Compound  Symmetry  Theory  Result
triclinic C<sub>19</sub>H<sub>17</sub>ClO<sub>2</sub>  P-1  r2SCAN+rVV10  nearest-neighbour C–H distance 1.08 Å; nearest-neighbour C–O distance 1.21 Å; shortest C–C distance 1.39 Å; nearest-neighbour C–Cl distance 1.79 Å
monoclinic rubidium titanium tungsten oxide (Rb<sub>2</sub>TiW<sub>3</sub>O<sub>12</sub>)  C2  r2SCAN meta-GGA  SOC-corrected cohesive energy 6.04 eV per atom
Ni6Ge2Si  P-62m  r2SCAN meta-GGA  interband contribution to ε<sub>2</sub> at 3 eV 12; interband contribution to ε<sub>2</sub> at 5 eV 10
orthorhombic strontium iridium silicide (SrIr<sub>2</sub>Si<sub>2</sub>)  Fddd  r2SCAN meta-GGA  number of 5d electrons per iridium atom in filled states 8.2; occupied Ir 5d band centre relative to E<sub>F</sub> -3.88 eV; number of 3p electrons per silicon atom in filled states 2.9; occupied Si 3p band centre relative to E<sub>F</sub> -4.34 eV
NdMn2  Ama2  r2SCAN meta-GGA  (ρλ)_max (worst transport axis) 43.0 ×10⁻¹⁶ Ω m²; spin polarization of the current -43 %
triclinic K<sub>2</sub>Cu<sub>3</sub>Ge<sub>5</sub>O<sub>14</sub>  P-1  r2SCAN+U  cell volume per atom 13.5 Å^3/atom
La3Hf  I4/mmm  r2SCAN meta-GGA  DOS at the Fermi level (SOC included) 1.21 per eV per atom; SOC-corrected cohesive energy 4.18 eV per atom
ScGa  P4/mmm  r2SCAN meta-GGA  number of 3d electrons per scandium atom in filled states 1.9; occupied Sc 3d band centre relative to E<sub>F</sub> -1.88 eV; number of 4s electrons per gallium atom in filled states 1.2; occupied Ga 4s band centre relative to E<sub>F</sub> -6.65 eV; number of 4p electrons per gallium atom in filled states 2.4; occupied Ga 4p band centre relative to E<sub>F</sub> -2.65 eV
Mg<sub>2</sub>Ni<sub>3</sub>Si Laves phase  -  r2SCAN meta-GGA  mean Bader charge on magnesium atoms 1.59 e; mean Bader charge on nickel atoms -0.95 e; mean Bader charge on silicon atoms -0.34 e
triclinic intermetallic Ti<sub>4</sub>Ta<sub>2</sub>Nb<sub>2</sub>W  P-1  r2SCAN meta-GGA  L* 75; CIE a* 5; b* (CIELAB color) 0.00; chroma (C*<sub>ab</sub>) 5
hexagonal intermetallic Zr<sub>2</sub>Pd<sub>3</sub>Al  P6<sub>3</sub>/mmc  r2SCAN meta-GGA  mean Bader atomic volume of zirconium 15.6 Å³; mean Bader atomic volume of palladium 20.8 Å³; mean Bader atomic volume of aluminum 9.0 Å³
monoclinic potassium erbium scandium selenide (K<sub>3</sub>Er<sub>2</sub>ScSe<sub>6</sub>)  C2/m  r2SCAN+rVV10  electron effective mass 0.63 m_0